Zn4SeS3 (space group P-43m), C on S's site, an ordered alloy | DD-RSH-CAM | distance from the C atom to its nearest neighbour, Zn (charge 0): 2.13 Å | displacement of the C atom from the lattice site (charge 0): 0.01 Å | distance from the C atom to its nearest neighbour, Zn (charge -1): 2.02 Å | displacement of the C atom from the lattice site (charge -1): 0.01 Å | distance from the C atom to its nearest neighbour, Zn (charge -2): 1.95 Å | displacement of the C atom from the lattice site (charge -2): 0.00 Å